First-principles data

When an O atom (bonded to 1 Ga and 2 Zn at 1.77 to 1.96 Å) in low-density amorphous InGaZnO$_4$ (4.75 g/cm³) (melt-quench model no. 7, without defects) is calculated with DFT (r2SCAN) (remark: such values missed their lab check; a learned potential made the glass), the quadrupole coupling C_Q of ¹⁷O is -4.43 MHz and the field-gradient asymmetry η is 0.82.